DFT results

Within DFT (r2SCAN), BaCuRuAs₂ (space group I-4m2) (uniaxial [001] strain of +1%) is found to have a density of states within about 0.2 eV of the Fermi level of 0.678 states/eV per atom, an energy relative to the unstrained cell of 0.376 meV/atom and a uniaxial stress, positive in tension of 0.532 GPa.
Cu₂TiPd (space group P4/mmm) was studied in revTPSS, where its density of states within about 0.2 eV of the Fermi level equals 1.237 states/eV per atom, its mean Fermi velocity equals 2.131 10⁵ m/s, its spin polarisation near the Fermi level equals 29.00 % and its largest spin moment on one atom equals 0.739 μB.
IrCo₂Al (space group P4/mmm) was studied in DFT-PBEsol, where its density of states within about 0.2 eV of the Fermi level equals 1.187 states/eV per atom, its mean Fermi velocity equals 2.590 10⁵ m/s, its spin polarisation near the Fermi level equals 2.41 %, its shear modulus (Hill average) equals 122.3 GPa, its Young's modulus (Hill average) equals 314.1 GPa and its elastic constant C11 equals 466.3 GPa.
LiTi₃Se₆ (space group P-3m1) (+2.4% biaxial strain parallel to (0001), zero out-of-plane strain) was studied in SCAN, where its density of states within about 0.2 eV of the Fermi level equals 0.451 states/eV per atom.
AgCuAl₃ (space group Cm) (+2.4% strain along [100], no Poisson relaxation) was studied in RPBE+D3, where its density of states within about 0.2 eV of the Fermi level equals 0.332 states/eV per atom.
Fe₃Co (space group Pmm2) (keeping the Ru₃Co lattice) was studied in DFT-PBE, where its density of states within about 0.2 eV of the Fermi level equals 0.627 states/eV per atom, its mean Fermi velocity equals 3.765 10⁵ m/s, its spin polarisation near the Fermi level equals -38.32 % and its largest spin moment on one atom equals 2.752 μB.
Sr₂TiNbO₆ (space group P4/mmm) (keeping the Sr₂ZrNbO₆ lattice) was studied in DFT (LDA), where its density of states within about 0.2 eV of the Fermi level equals 0.217 states/eV per atom.
Within DFT-PBE, FeMnSSe (space group R3m) (ε_biax = +2.4% in the (10-10) plane) (remark: doubtful) is found to have a density of states within about 0.2 eV of the Fermi level of 0.462 states/eV per atom and a spin polarisation near the Fermi level of 60.77 %.
CuGaCr2Se6 (space group R3) was studied in DFT (LDA), where its density of states within about 0.2 eV of the Fermi level equals 0.354 states/eV per atom, its spin polarisation near the Fermi level equals 48.21 % and its largest spin moment on one atom equals 2.301 μB.
Within DFT (LDA), PdNiSi2 (space group Pmn21) (+3% uniaxial strain along [001]) is found to have a density of states within about 0.2 eV of the Fermi level of 0.276 states/eV per atom, an energy relative to the unstrained cell of 5.564 meV/atom and a uniaxial stress, positive in tension of 4.262 GPa.
CoCu₃ (space group Cmmm) (ε_biax = -1.5% in the (001) plane) was studied in DFT-PBEsol (remark: doubtful: the average over energy may be far from the value at the Fermi level itself, and can even change the other way), where its density of states within about 0.2 eV of the Fermi level equals 0.699 states/eV per atom and its spin polarisation near the Fermi level equals -50.30 %.
Si₅C₃ (space group Pm) (at p = 12 GPa) was studied in DFT-PBEsol, where its density of states within about 0.2 eV of the Fermi level equals 0.229 states/eV per atom.
SnSiGe₂ (space group P3m1) (at p = 1.5 GPa) was studied in rSCAN, where its density of states within about 0.2 eV of the Fermi level equals 0.051 states/eV per atom.
Li₂AgSn (space group F-43m) was studied in DFT-PBEsol, where its density of states within about 0.2 eV of the Fermi level equals 0.261 states/eV per atom and its mean Fermi velocity equals 10.23 10⁵ m/s.
In2CO (space group P-6m2) was studied in DFT-PBE, where its density of states within about 0.2 eV of the Fermi level equals 0.137 states/eV per atom.
Within DFT-PBEsol, PbSiGe₂ (space group P3m1) (-2.4% strain along [1-100], no Poisson relaxation) (remark: doubtful: the k-mesh, or the interpolation on it, may be too coarse) is found to have a density of states within about 0.2 eV of the Fermi level of 0.145 states/eV per atom.